First-principles data

crystal, system, method, remark, minimum recoil kinetic energy needed to escape the surface [eV], threshold recoil energy normalized to the frozen-atom removal energy
Si(100)(2×1) with H–Si–Si–H dimers after taking up 3.4 × 10¹⁴ HCl/cm², "recoil ejection of SiCl3 from the surface, kick along the outward normal to the group SiCl3 as a whole, which has 1 Si-Si bond to the surface and whose Si lies 1.19 Å below the highest atom, 1.18 nm² cell at 0 K", r²SCAN molecular dynamics, this method missed its lab check on differences between elements' cohesive energies; the threshold for a recoil of one of its atoms alone could be quite different, 4.19, 1.44